Calculated properties

compound & symmetry & system & method & remark & VBM depth below vacuum [eV] \\
\hline
BaSn3O4 & P-62c & (11-20) surface, ending in half a plane of Sn over half a plane of O, half a plane of Sn and BaO, from the bulk band edges & HSE06 & - & 4.4 \\
triclinic Ba$_3$Te$_4$O$_{11}$ & #2 & (01$\bar{1}$) facet, terminated by O over O, half a plane of O, Te and Te, from the bulk band edges & HSE06 & - & 6.5 \\
triclinic AuPS$_4$ & #2 & (01$\bar{1}$) facet, terminated by S over S and S, from the bulk band edges & HSE06 & - & 6.4 \\
monoclinic Zn$_2$CdS$_3$ & #9 & (101) facet, terminated by S over CdZn$_2$S, from the bulk band edges & r2SCAN & - & 6.2 \\
orthorhombic iridium(IV) fluoride & #43 & (010) facet, terminated by half a plane of F over half a plane of F and Ir, from the bulk band edges & HSE06 & - & 9.3 \\
monoclinic Ti$_2$K$_6$O$_7$ & #14 & (10$\bar{2}$) facet, terminated by KO over K, from the bulk band edges & r2SCAN & - & 4.1 \\
hexagonal Eu$_4$OBr$_6$ & #186 & (11$\bar{2}$0) facet, terminated by Br (out of EuBr$_2$) over EuBr (out of EuBr$_2$) and Eu$_2$OBr$_2$, from the bulk band edges & r²SCAN+rVV10 & - & 3.4 \\
Sb2AsS2 & C2/m & (10-1) surface, ending in S over Sb, from the bulk band edges & HSE06 & - & 5.2 \\
triclinic AlPSe$_3$S & #1 & (021) facet, terminated by SeS over AlP, from the bulk band edges & r²SCAN+rVV10 & - & 6.8 \\
monoclinic GdNO$_5$H$_2$ & #4 & (100) facet, terminated by 2 O over H, from the bulk band edges & r²SCAN+rVV10 & - & 7.7 \\
Bi2Ge2O7 & C2/m & (010) surface, ending in Bi over 2 O, from the bulk band edges & r2SCAN & - & 5.6 \\
PrZnSbO & P4/nmm & (101) surface, ending in Pr over ZnO, from the bulk band edges & r2SCAN & 4f levels left out & 2.9 \\
tetragonal ordered Cd$_{0.5}$Zn$_{0.5}$Se & #115 & (112) facet, terminated by Se over CdZn, from the bulk band edges & r²SCAN+rVV10 & - & 5.9 \\
monoclinic ordered CdSiAs$_{0.5}$P$_{1.5}$ & #5 & (11$\bar{1}$) facet, terminated by As over CdSi, from the bulk band edges & r2SCAN & - & 5.5 \\
orthorhombic Ti$_5$CaO$_{11}$ & #62 & (010) facet, terminated by O over O and Ti$_2$O, from the bulk band edges & HSE06 & - & 7.9 \\
vacancy-ordered double perovskite rubidium hexachlorozirconate & #225 & (110) facet, terminated by half a plane of Cl over Rb$_2$ZrCl$_2$, from the bulk band edges & HSE06 & - & 8.2 \\